Task: estimate the scalar-relativistic r2SCAN result for the boron–indium neutral-atom pair in isolation (lowest electronic state found, spin-unrestricted).
Answer: net unpaired electron count at an internuclear distance of 0.125 Å 0.00, net unpaired electron count at an internuclear distance of 0.15 Å 0.00, net unpaired electron count at an internuclear distance of 0.2 Å 2, net unpaired electron count at an internuclear distance of 0.25 Å 2, net unpaired electron count at an internuclear distance of 0.3 Å 2 and net unpaired electron count at an internuclear distance of 0.35 Å 2

Task: estimate the r2SCAN meta-GGA result for an O atom (bonded to 1 In, 1 Ga and 1 Zn; 2.88 Å from the defect) at an O vacancy holding one H (charge +1; as H on metal; the missing O was bonded to 1 In, 1 Ga and 2 Zn; nearest metals Ga at 1.7 Å, Zn at 2.1 Å, In at 2.5 Å, Zn at 2.8 Å and Zn at 3.5 Å) in amorphous In-Ga-Zn oxide (In:Ga:Zn = 4:2:3) (remark: such values missed their lab check; a learned potential made the glass).
Answer: ¹⁷O QCC (C_Q) 5.81 MHz and η_Q 0.39